First-principles data

Formula, Symmetry, Case, Theory, Remark, Result
ZnNiGe2O6, R3, -, HSE06 hybrid DFT, -, computed direct band gap 4.65 eV; mass density 6.24 g cm⁻³; energy above the convex hull of competing phases 45 meV/atom
Ga2Mn5Si, "I4/mmm, #139", (114)-oriented surface, RPBE, -, DFT-RPBE adsorption energy E_ads of H -0.67 eV; DFT-RPBE adsorption energy E_ads of N -0.65 eV; hydrogen adsorption energy minus nitrogen adsorption energy calculated with the RPBE functional -0.017 eV
V12O29, "C2/m, #12", -, r2SCAN+U, the magnetic order is undecided, largest atomic magnetic moment 0.55 Bohr magnetons; spontaneous magnetization 0.05 T; magnitude of the spin polarization at the Fermi level 98 %; min(E_non-FM) − E_FM 0.0 meV per magnetic atom
Nb3LaSr3O12, "R3, #146", -, r2SCAN meta-GGA, -, mass density 5.71 g cm⁻³; energy above the convex hull of competing phases 5 meV/atom; cohesive energy of the solid 6.58 eV per atom
NbSe3, "P2_1/m, #11", (100)-oriented surface, r2SCAN+rVV10, -, γ_surf 0.3 J/m2
Ca8In16O31S, R3m, -, r2SCANh, -, formation energy from the elements -2.2 eV per atom
SnMgSb2, "I-42d, #122", -, r2SCAN+rVV10, -, computed direct band gap 0.80 eV
Hf6N5, C2/m, -, DFT (PBEsol), -, formation energy from the elements -1.7 eV per atom